According to transition-state theory on rev-vdW-DF2//r²SCAN+rVV10, the reaction O-H* + HfCpCl3 → O-Hf(C5H5)Cl2* + HCl (HfCpCl3 = trichloro(cyclopentadienyl)hafnium) on SiOCH, modeled as methylated amorphous SiO₂ with 2.8 Si-CH₃ and 1.4 OH per nm² (at a gas pressure of 10 Pa, in a 1.45 nm² simulation cell) (remark: this method missed its lab check on sticking probabilities; one patch of a glass that a learned potential made; the slab may have a lower form) has a log10 of the net rate per site in s⁻¹, ignoring competing reactions (150 °C) of 1.4, a log10 of the net rate per site in s⁻¹, ignoring competing reactions (250 °C) of 0.8, a log10 of the net rate per site in s⁻¹, ignoring competing reactions (350 °C) of 0.3 and a log10 of the net rate per site in s⁻¹, ignoring competing reactions (450 °C) of 0.1.